First-principles data

O vacancy near the interface of orthorhombic HfO2(100) on amorphous SiO2, 4.4 Å into the amorphous SiO2 from interface 1, at a site bonded to 2 Si by TASK (remark: one site in one model; not converged with the cell's size; the same calculation in HSE06 missed its lab check) => (+2/0) charge transition level above the VBM of orthorhombic HfO2 3.78 eV